* orthorhombic platinum monogermanide (0 1 1), slab: large: RPBE E_ads of CO (RPBE) -0.38 eV
* monoclinic Rb6Ta5V5O28 (Cm): r2SCAN net magnetization 0.00 μ_B/atom